Relaxed structures from a DFT study of BCl3 adsorbed on bare rutile GeO2(110)

They can include metastable forms and reference structures, such as a clean host or a free molecule. Learned potentials proposed many of the starting structures, and made any amorphous part.

A slab (BCl3Ge48O96), relaxed in r2SCAN+rVV10 with the first 72 atoms held:
148
Lattice="10.6193 0 0 3.3333 10.0826 0 0 0 33" pbc="T T F"
O 6.471 0.84 5
O 8.796 2.521 5
O 11.121 4.201 5
O 2.828 5.881 5
O 5.153 7.562 5
O 7.479 9.242 5
Ge 5.308 0 6.067
Ge 7.633 1.681 6.067
Ge 9.959 3.361 6.067
Ge 12.284 5.041 6.067
Ge 3.99 6.722 6.067
Ge 6.316 8.402 6.067
O 8.778 0.096 6.162
O 4.163 1.584 6.163
O 11.103 1.776 6.162
O 6.489 3.264 6.163
O 2.809 3.457 6.162
O 8.814 4.944 6.163
O 5.135 5.137 6.162
O 11.139 6.625 6.163
O 7.46 6.818 6.162
O 2.846 8.305 6.163
O 9.786 8.498 6.162
O 5.171 9.986 6.163
Ge 10.618 0 6.459
Ge 2.324 1.68 6.459
Ge 4.649 3.361 6.459
Ge 6.975 5.041 6.459
Ge 9.3 6.722 6.459
Ge 11.626 8.402 6.459
O 6.47 0.84 7.44
O 8.796 2.52 7.44
O 11.121 4.2 7.44
O 2.827 5.881 7.44
O 5.153 7.561 7.44
O 7.478 9.242 7.44
O 10.617 0 8.256
O 2.323 1.68 8.256
O 4.649 3.361 8.256
O 6.974 5.041 8.256
O 9.299 6.722 8.256
O 11.625 8.402 8.256
Ge 6.47 0.84 9.282
Ge 8.795 2.52 9.282
Ge 11.121 4.2 9.282
Ge 2.827 5.881 9.282
Ge 5.152 7.561 9.282
Ge 7.478 9.242 9.282
O 8.347 0.692 9.391
O 4.593 0.988 9.39
O 10.672 2.372 9.391
O 6.918 2.668 9.39
O 2.378 4.053 9.391
O 9.244 4.349 9.39
O 4.704 5.733 9.391
O 11.569 6.029 9.39
O 7.029 7.413 9.391
O 3.276 7.71 9.39
O 9.355 9.094 9.391
O 5.601 9.39 9.39
Ge 1.161 0.84 9.512
Ge 3.486 2.52 9.512
Ge 5.811 4.201 9.512
Ge 8.137 5.881 9.512
Ge 10.462 7.562 9.512
Ge 12.788 9.242 9.512
O 10.617 -0.001 10.677
O 2.323 1.68 10.677
O 4.649 3.36 10.677
O 6.974 5.041 10.677
O 9.3 6.721 10.677
O 11.625 8.402 10.677
O 2.841 5.872 11.244
O 7.482 9.226 11.244
O 6.492 0.858 11.255
O 8.796 2.519 11.273
O 11.097 4.185 11.255
O 5.159 7.552 11.257
Ge 5.319 0.005 12.384
Ge 12.274 5.031 12.384
Ge 3.991 6.726 12.427
Ge 6.31 8.402 12.427
O 4.197 1.529 12.506
Ge 7.667 1.692 12.486
Ge 9.936 3.331 12.486
O 2.771 3.502 12.526
O 11.18 6.574 12.506
O 2.885 8.249 12.527
O 9.755 8.549 12.526
O 5.212 9.93 12.527
O 8.749 0.133 12.555
Ge 2.326 1.673 12.642
O 11.077 1.815 12.555
O 6.522 3.226 12.555
Ge 4.643 3.351 12.6
O 8.838 4.9 12.555
Ge 6.979 5.034 12.625
O 5.107 5.188 12.563
Ge 9.31 6.723 12.6
O 7.42 6.859 12.563
Ge 11.63 8.397 12.642
Ge 3.334 10.077 12.65
O 6.447 0.835 13.656
O 11.133 4.221 13.656
O 2.813 5.878 13.653
O 5.145 7.572 13.692
O 7.485 9.254 13.653
O 8.795 2.521 13.753
O 4.619 3.319 14.44
O 9.348 6.737 14.44
O 2.352 1.649 14.49
O 6.987 5.023 14.547
O 11.645 8.365 14.49
O 3.36 10.042 14.491
Ge 6.469 0.838 15.443
Ge 11.123 4.201 15.443
Ge 2.83 5.867 15.442
Ge 7.491 9.235 15.442
Ge 5.169 7.539 15.516
O 8.274 0.698 15.681
O 10.689 2.443 15.681
O 6.901 2.627 15.697
O 2.351 4.097 15.744
Ge 5.746 4.121 15.691
O 9.289 4.352 15.697
O 4.689 5.725 15.651
Ge 8.233 5.918 15.691
O 7.041 7.425 15.652
O 9.321 9.134 15.744
O 4.635 0.927 15.772
Ge 8.806 2.505 15.82
O 11.614 5.971 15.772
O 3.328 7.614 15.795
O 5.676 9.31 15.795
Ge 1.157 0.844 15.851
Ge 3.463 2.493 15.869
Ge 10.495 7.574 15.869
Ge 12.785 9.246 15.85
O 2.321 1.66 16.944
O 4.649 3.385 16.895
O 9.276 6.729 16.895
O 11.644 8.397 16.944
O 3.333 10.079 16.914
O 6.934 5.096 16.984
Cl 8.798 2.517 17.999
B 6.553 5.623 18.178
Cl 5.492 7.087 18.223
Cl 7.013 4.99 19.709

A slab (BCl3Ge48O96), relaxed in r2SCAN+rVV10 with the first 72 atoms held:
148
Lattice="10.6193 0 0 3.3333 10.0826 0 0 0 33" pbc="T T F"
O 6.471 0.84 5
O 8.796 2.521 5
O 11.121 4.201 5
O 2.828 5.881 5
O 5.153 7.562 5
O 7.479 9.242 5
Ge 5.308 0 6.067
Ge 7.633 1.681 6.067
Ge 9.959 3.361 6.067
Ge 12.284 5.041 6.067
Ge 3.99 6.722 6.067
Ge 6.316 8.402 6.067
O 8.778 0.096 6.162
O 4.163 1.584 6.163
O 11.103 1.776 6.162
O 6.489 3.264 6.163
O 2.809 3.457 6.162
O 8.814 4.944 6.163
O 5.135 5.137 6.162
O 11.139 6.625 6.163
O 7.46 6.818 6.162
O 2.846 8.305 6.163
O 9.786 8.498 6.162
O 5.171 9.986 6.163
Ge 10.618 0 6.459
Ge 2.324 1.68 6.459
Ge 4.649 3.361 6.459
Ge 6.975 5.041 6.459
Ge 9.3 6.722 6.459
Ge 11.626 8.402 6.459
O 6.47 0.84 7.44
O 8.796 2.52 7.44
O 11.121 4.2 7.44
O 2.827 5.881 7.44
O 5.153 7.561 7.44
O 7.478 9.242 7.44
O 10.617 0 8.256
O 2.323 1.68 8.256
O 4.649 3.361 8.256
O 6.974 5.041 8.256
O 9.299 6.722 8.256
O 11.625 8.402 8.256
Ge 6.47 0.84 9.282
Ge 8.795 2.52 9.282
Ge 11.121 4.2 9.282
Ge 2.827 5.881 9.282
Ge 5.152 7.561 9.282
Ge 7.478 9.242 9.282
O 8.347 0.692 9.391
O 4.593 0.988 9.39
O 10.672 2.372 9.391
O 6.918 2.668 9.39
O 2.378 4.053 9.391
O 9.244 4.349 9.39
O 4.704 5.733 9.391
O 11.569 6.029 9.39
O 7.029 7.413 9.391
O 3.276 7.71 9.39
O 9.355 9.094 9.391
O 5.601 9.39 9.39
Ge 1.161 0.84 9.512
Ge 3.486 2.52 9.512
Ge 5.811 4.201 9.512
Ge 8.137 5.881 9.512
Ge 10.462 7.562 9.512
Ge 12.788 9.242 9.512
O 10.617 -0.001 10.677
O 2.323 1.68 10.677
O 4.649 3.36 10.677
O 6.974 5.041 10.677
O 9.3 6.721 10.677
O 11.625 8.402 10.677
O 8.8 2.515 11.245
O 11.122 4.199 11.249
O 2.831 5.874 11.244
O 6.442 0.831 11.257
O 5.17 7.585 11.257
O 7.476 9.245 11.272
Ge 7.62 1.672 12.392
Ge 9.953 3.364 12.412
Ge 12.282 5.047 12.412
Ge 4.001 6.73 12.392
O 8.737 0.146 12.518
O 11.075 1.835 12.549
O 6.527 3.216 12.52
O 2.761 3.501 12.549
O 8.853 4.889 12.53
O 5.1 5.191 12.518
O 11.179 6.57 12.53
O 7.429 6.859 12.545
O 2.879 8.253 12.52
Ge 6.346 8.418 12.484
O 9.755 8.54 12.545
Ge 8.615 10.058 12.484
O 4.181 1.542 12.565
Ge 2.323 1.68 12.64
Ge 4.651 3.366 12.608
Ge 6.975 5.041 12.635
Ge 9.299 6.722 12.648
Ge 11.624 8.4 12.635
O 5.205 9.955 12.565
Ge 13.944 10.081 12.607
O 6.481 0.86 13.656
O 8.802 2.516 13.664
O 11.122 4.199 13.671
O 2.829 5.873 13.663
O 5.13 7.557 13.656
O 7.476 9.244 13.753
O 10.58 0.006 14.44
O 4.654 3.398 14.44
O 6.984 5.024 14.478
O 9.317 6.696 14.487
O 11.637 8.387 14.478
O 2.309 1.699 14.577
Ge 6.468 0.854 15.444
Ge 5.139 7.568 15.444
Ge 8.801 2.516 15.458
Ge 11.118 4.204 15.46
Ge 2.829 5.875 15.458
Ge 1.095 0.774 15.744
O 4.637 1.001 15.691
Ge 3.569 2.562 15.744
O 6.966 2.627 15.748
O 6.948 7.432 15.683
O 3.299 7.651 15.748
O 9.362 9.177 15.684
O 5.574 9.352 15.691
O 8.309 0.747 15.75
O 10.662 2.409 15.777
O 2.347 4.074 15.777
Ge 5.849 4.231 15.841
O 9.293 4.281 15.774
O 4.663 5.786 15.75
O 11.618 5.961 15.774
Ge 7.481 9.238 15.808
Ge 12.747 9.216 15.841
Ge 8.125 5.907 15.851
Ge 10.441 7.581 15.851
O 4.666 3.386 16.875
O 6.994 5.045 16.93
O 9.285 6.741 16.915
O 11.615 8.384 16.93
O 13.92 10.073 16.875
O 2.327 1.676 17.026
Cl 7.462 9.261 18.002
B 2.321 1.683 18.417
Cl 1.075 0.881 19.328
Cl 3.481 2.604 19.33

A slab (BCl3Ge48O96), relaxed in r2SCAN+rVV10 with the first 72 atoms held:
148
Lattice="10.6193 0 0 3.3333 10.0826 0 0 0 33" pbc="T T F"
O 6.471 0.84 5
O 8.796 2.521 5
O 11.121 4.201 5
O 2.828 5.881 5
O 5.153 7.562 5
O 7.479 9.242 5
Ge 5.308 0 6.067
Ge 7.633 1.681 6.067
Ge 9.959 3.361 6.067
Ge 12.284 5.041 6.067
Ge 3.99 6.722 6.067
Ge 6.316 8.402 6.067
O 8.778 0.096 6.162
O 4.163 1.584 6.163
O 11.103 1.776 6.162
O 6.489 3.264 6.163
O 2.809 3.457 6.162
O 8.814 4.944 6.163
O 5.135 5.137 6.162
O 11.139 6.625 6.163
O 7.46 6.818 6.162
O 2.846 8.305 6.163
O 9.786 8.498 6.162
O 5.171 9.986 6.163
Ge 10.618 0 6.459
Ge 2.324 1.68 6.459
Ge 4.649 3.361 6.459
Ge 6.975 5.041 6.459
Ge 9.3 6.722 6.459
Ge 11.626 8.402 6.459
O 6.47 0.84 7.44
O 8.796 2.52 7.44
O 11.121 4.2 7.44
O 2.827 5.881 7.44
O 5.153 7.561 7.44
O 7.478 9.242 7.44
O 10.617 0 8.256
O 2.323 1.68 8.256
O 4.649 3.361 8.256
O 6.974 5.041 8.256
O 9.299 6.722 8.256
O 11.625 8.402 8.256
Ge 6.47 0.84 9.282
Ge 8.795 2.52 9.282
Ge 11.121 4.2 9.282
Ge 2.827 5.881 9.282
Ge 5.152 7.561 9.282
Ge 7.478 9.242 9.282
O 8.347 0.692 9.391
O 4.593 0.988 9.39
O 10.672 2.372 9.391
O 6.918 2.668 9.39
O 2.378 4.053 9.391
O 9.244 4.349 9.39
O 4.704 5.733 9.391
O 11.569 6.029 9.39
O 7.029 7.413 9.391
O 3.276 7.71 9.39
O 9.355 9.094 9.391
O 5.601 9.39 9.39
Ge 1.161 0.84 9.512
Ge 3.486 2.52 9.512
Ge 5.811 4.201 9.512
Ge 8.137 5.881 9.512
Ge 10.462 7.562 9.512
Ge 12.788 9.242 9.512
O 10.617 -0.001 10.677
O 2.323 1.68 10.677
O 4.649 3.36 10.677
O 6.974 5.041 10.677
O 9.3 6.721 10.677
O 11.625 8.402 10.677
O 11.118 4.198 11.248
O 2.828 5.881 11.247
O 5.152 7.561 11.247
O 7.481 9.244 11.248
O 6.474 0.842 11.255
O 8.792 2.518 11.255
Ge 5.312 0.003 12.417
Ge 7.632 1.681 12.432
Ge 9.954 3.357 12.417
Ge 12.282 5.04 12.406
Ge 3.99 6.721 12.411
Ge 6.317 8.402 12.406
O 8.742 0.145 12.541
O 4.199 1.533 12.535
O 11.067 1.826 12.537
O 6.524 3.215 12.539
O 2.771 3.508 12.533
O 8.85 4.894 12.535
O 5.097 5.189 12.534
O 11.177 6.573 12.531
O 7.423 6.87 12.533
O 2.883 8.252 12.532
O 9.749 8.548 12.537
O 5.208 9.934 12.531
Ge 2.324 1.679 12.643
Ge 4.648 3.36 12.643
Ge 6.974 5.041 12.643
Ge 9.3 6.721 12.642
Ge 11.625 8.401 12.64
Ge 3.332 10.081 12.64
O 6.465 0.838 13.682
O 8.799 2.525 13.682
O 11.124 4.205 13.663
O 2.827 5.881 13.667
O 5.152 7.562 13.667
O 7.472 9.241 13.663
O 2.325 1.676 14.485
O 4.642 3.364 14.485
O 6.972 5.048 14.485
O 9.302 6.718 14.485
O 11.631 8.39 14.482
O 3.34 10.073 14.482
Ge 6.468 0.839 15.494
Ge 8.797 2.522 15.494
Ge 11.125 4.203 15.453
Ge 2.829 5.88 15.46
Ge 5.153 7.559 15.46
Ge 7.475 9.239 15.453
O 8.314 0.738 15.727
O 10.647 2.427 15.736
O 6.952 2.621 15.725
O 9.311 9.135 15.736
O 4.62 0.928 15.755
O 2.342 4.105 15.761
O 9.292 4.304 15.755
O 4.667 5.784 15.764
O 11.611 5.979 15.765
O 6.991 7.464 15.761
O 3.314 7.656 15.763
Ge 12.789 9.24 15.833
O 5.636 9.335 15.765
Ge 1.16 0.842 15.855
Ge 3.486 2.517 15.854
Ge 5.815 4.195 15.852
Ge 8.139 5.88 15.853
Ge 10.46 7.563 15.855
O 10.605 0.004 16.921
O 2.322 1.68 16.928
O 4.651 3.355 16.923
O 6.978 5.037 16.923
O 9.3 6.723 16.928
O 11.624 8.415 16.921
Cl 6.435 0.76 18.427
Cl 8.882 2.529 18.427
B 8.078 1.064 18.971
Cl 8.831 0.022 20.104

A slab (BCl3Ge48O96), relaxed in r2SCAN+rVV10 with the first 72 atoms held:
148
Lattice="10.6193 0 0 3.3333 10.0826 0 0 0 33" pbc="T T F"
O 6.471 0.84 5
O 8.796 2.521 5
O 11.121 4.201 5
O 2.828 5.881 5
O 5.153 7.562 5
O 7.479 9.242 5
Ge 5.308 0 6.067
Ge 7.633 1.681 6.067
Ge 9.959 3.361 6.067
Ge 12.284 5.041 6.067
Ge 3.99 6.722 6.067
Ge 6.316 8.402 6.067
O 8.778 0.096 6.162
O 4.163 1.584 6.163
O 11.103 1.776 6.162
O 6.489 3.264 6.163
O 2.809 3.457 6.162
O 8.814 4.944 6.163
O 5.135 5.137 6.162
O 11.139 6.625 6.163
O 7.46 6.818 6.162
O 2.846 8.305 6.163
O 9.786 8.498 6.162
O 5.171 9.986 6.163
Ge 10.618 0 6.459
Ge 2.324 1.68 6.459
Ge 4.649 3.361 6.459
Ge 6.975 5.041 6.459
Ge 9.3 6.722 6.459
Ge 11.626 8.402 6.459
O 6.47 0.84 7.44
O 8.796 2.52 7.44
O 11.121 4.2 7.44
O 2.827 5.881 7.44
O 5.153 7.561 7.44
O 7.478 9.242 7.44
O 10.617 0 8.256
O 2.323 1.68 8.256
O 4.649 3.361 8.256
O 6.974 5.041 8.256
O 9.299 6.722 8.256
O 11.625 8.402 8.256
Ge 6.47 0.84 9.282
Ge 8.795 2.52 9.282
Ge 11.121 4.2 9.282
Ge 2.827 5.881 9.282
Ge 5.152 7.561 9.282
Ge 7.478 9.242 9.282
O 8.347 0.692 9.391
O 4.593 0.988 9.39
O 10.672 2.372 9.391
O 6.918 2.668 9.39
O 2.378 4.053 9.391
O 9.244 4.349 9.39
O 4.704 5.733 9.391
O 11.569 6.029 9.39
O 7.029 7.413 9.391
O 3.276 7.71 9.39
O 9.355 9.094 9.391
O 5.601 9.39 9.39
Ge 1.161 0.84 9.512
Ge 3.486 2.52 9.512
Ge 5.811 4.201 9.512
Ge 8.137 5.881 9.512
Ge 10.462 7.562 9.512
Ge 12.788 9.242 9.512
O 10.617 -0.001 10.677
O 2.323 1.68 10.677
O 4.649 3.36 10.677
O 6.974 5.041 10.677
O 9.3 6.721 10.677
O 11.625 8.402 10.677
O 6.484 0.831 11.244
O 11.125 4.184 11.244
O 8.802 2.511 11.257
O 2.849 5.899 11.255
O 5.154 7.56 11.273
O 7.454 9.227 11.255
Ge 7.634 1.685 12.427
Ge 9.954 3.361 12.428
Ge 1.676 5.047 12.384
Ge 8.631 10.073 12.384
O 4.204 1.533 12.506
O 6.528 3.207 12.527
O 2.778 3.507 12.526
O 8.855 4.889 12.527
O 11.174 6.57 12.506
Ge 4.024 6.733 12.486
Ge 6.293 8.373 12.485
O 9.747 8.543 12.526
O 8.75 0.147 12.563
Ge 2.334 1.682 12.601
O 11.063 1.818 12.563
Ge 4.654 3.356 12.642
O 5.106 5.174 12.554
Ge 9.303 6.714 12.642
O 7.434 6.857 12.554
O 2.879 8.268 12.555
Ge 11.62 8.392 12.6
O 5.196 9.941 12.555
Ge 3.336 10.075 12.626
Ge 6.977 5.036 12.651
O 6.456 0.837 13.653
O 8.788 2.53 13.692
O 11.128 4.213 13.653
O 2.804 5.876 13.656
O 7.49 9.262 13.656
O 5.152 7.562 13.753
O 2.372 1.696 14.44
O 11.595 8.361 14.44
O 4.669 3.324 14.49
O 7.003 5.001 14.49
O 9.328 6.69 14.49
O 3.344 10.064 14.547
Ge 6.473 0.825 15.443
Ge 11.134 4.194 15.442
Ge 2.826 5.879 15.443
Ge 7.48 9.242 15.443
Ge 8.812 2.498 15.517
O 8.332 0.684 15.652
Ge 1.257 0.877 15.691
O 10.685 2.384 15.651
O 2.345 4.093 15.744
O 4.631 5.739 15.681
O 7.046 7.484 15.681
O 3.259 7.668 15.696
O 9.327 9.138 15.744
Ge 12.722 9.162 15.691
O 5.646 9.393 15.696
O 4.638 0.929 15.772
O 6.971 2.572 15.795
O 9.319 4.269 15.795
O 11.611 5.969 15.772
Ge 5.164 7.546 15.82
Ge 3.519 2.533 15.87
Ge 5.809 4.205 15.851
Ge 8.134 5.885 15.851
Ge 10.44 7.534 15.869
O 2.3 1.687 16.895
O 4.668 3.356 16.944
O 6.977 5.037 16.914
O 9.298 6.702 16.944
O 11.626 8.426 16.895
O 10.578 0.055 16.984
Cl 5.155 7.558 17.999
B 10.2 0.584 18.178
Cl 9.141 2.05 18.223
Cl 3.378 10.036 19.71

A slab (BCl3Ge48O96), relaxed in r2SCAN+rVV10 with the first 72 atoms held:
148
Lattice="10.6193 0 0 3.3333 10.0826 0 0 0 33" pbc="T T F"
O 6.471 0.84 5
O 8.796 2.521 5
O 11.121 4.201 5
O 2.828 5.881 5
O 5.153 7.562 5
O 7.479 9.242 5
Ge 5.308 0 6.067
Ge 7.633 1.681 6.067
Ge 9.959 3.361 6.067
Ge 12.284 5.041 6.067
Ge 3.99 6.722 6.067
Ge 6.316 8.402 6.067
O 8.778 0.096 6.162
O 4.163 1.584 6.163
O 11.103 1.776 6.162
O 6.489 3.264 6.163
O 2.809 3.457 6.162
O 8.814 4.944 6.163
O 5.135 5.137 6.162
O 11.139 6.625 6.163
O 7.46 6.818 6.162
O 2.846 8.305 6.163
O 9.786 8.498 6.162
O 5.171 9.986 6.163
Ge 10.618 0 6.459
Ge 2.324 1.68 6.459
Ge 4.649 3.361 6.459
Ge 6.975 5.041 6.459
Ge 9.3 6.722 6.459
Ge 11.626 8.402 6.459
O 6.47 0.84 7.44
O 8.796 2.52 7.44
O 11.121 4.2 7.44
O 2.827 5.881 7.44
O 5.153 7.561 7.44
O 7.478 9.242 7.44
O 10.617 0 8.256
O 2.323 1.68 8.256
O 4.649 3.361 8.256
O 6.974 5.041 8.256
O 9.299 6.722 8.256
O 11.625 8.402 8.256
Ge 6.47 0.84 9.282
Ge 8.795 2.52 9.282
Ge 11.121 4.2 9.282
Ge 2.827 5.881 9.282
Ge 5.152 7.561 9.282
Ge 7.478 9.242 9.282
O 8.347 0.692 9.391
O 4.593 0.988 9.39
O 10.672 2.372 9.391
O 6.918 2.668 9.39
O 2.378 4.053 9.391
O 9.244 4.349 9.39
O 4.704 5.733 9.391
O 11.569 6.029 9.39
O 7.029 7.413 9.391
O 3.276 7.71 9.39
O 9.355 9.094 9.391
O 5.601 9.39 9.39
Ge 1.161 0.84 9.512
Ge 3.486 2.52 9.512
Ge 5.811 4.201 9.512
Ge 8.137 5.881 9.512
Ge 10.462 7.562 9.512
Ge 12.788 9.242 9.512
O 10.617 -0.001 10.677
O 2.323 1.68 10.677
O 4.649 3.36 10.677
O 6.974 5.041 10.677
O 9.3 6.721 10.677
O 11.625 8.402 10.677
O 6.467 0.835 11.244
O 11.117 4.21 11.249
O 8.792 2.535 11.25
O 2.835 5.904 11.258
O 5.156 7.561 11.267
O 7.455 9.228 11.258
Ge 7.629 1.681 12.409
Ge 9.966 3.363 12.422
Ge 1.675 5.045 12.401
Ge 8.622 10.08 12.393
O 8.737 0.156 12.516
O 4.195 1.536 12.537
O 11.062 1.833 12.53
O 6.523 3.207 12.53
O 2.773 3.508 12.526
O 5.098 5.176 12.529
Ge 4.019 6.744 12.482
O 2.875 8.269 12.545
Ge 6.279 8.388 12.486
O 9.744 8.544 12.535
Ge 2.319 1.686 12.644
Ge 4.645 3.36 12.644
O 8.855 4.901 12.555
Ge 6.963 5.041 12.606
O 11.163 6.579 12.554
Ge 9.298 6.725 12.613
O 7.439 6.863 12.553
Ge 11.628 8.412 12.601
O 5.199 9.95 12.554
Ge 10.617 0.004 12.653
O 6.468 0.832 13.665
O 8.792 2.514 13.667
O 11.129 4.195 13.677
O 2.814 5.87 13.654
O 5.158 7.558 13.748
O 7.498 9.252 13.659
O 6.947 5.022 14.44
O 11.617 8.453 14.442
O 10.594 0.04 14.496
O 2.309 1.716 14.492
O 4.637 3.345 14.493
O 9.298 6.74 14.532
Ge 2.824 5.894 15.437
Ge 7.474 9.249 15.441
Ge 6.47 0.844 15.458
Ge 8.781 2.527 15.457
Ge 11.104 4.217 15.487
O 9.241 4.339 15.679
O 4.636 5.744 15.696
Ge 8.049 5.855 15.686
O 11.575 6.02 15.675
O 7.071 7.472 15.716
Ge 10.526 7.621 15.702
O 3.257 7.655 15.693
O 5.671 9.377 15.694
O 8.301 0.747 15.78
O 4.645 0.928 15.772
O 10.601 2.454 15.801
O 6.947 2.626 15.757
O 2.316 4.14 15.791
O 9.325 9.123 15.763
Ge 1.175 0.838 15.855
Ge 3.469 2.529 15.864
Ge 5.759 4.203 15.864
Ge 5.149 7.564 15.866
Ge 12.816 9.247 15.865
O 0.015 0 16.931
O 2.308 1.702 16.934
O 4.637 3.344 16.946
O 6.982 5.059 16.877
O 11.601 8.393 16.897
O 9.33 6.686 16.971
Cl 5.163 7.558 18.036
B 9.646 6.225 18.217
Cl 10.691 4.791 18.394
Cl 9.053 6.997 19.642
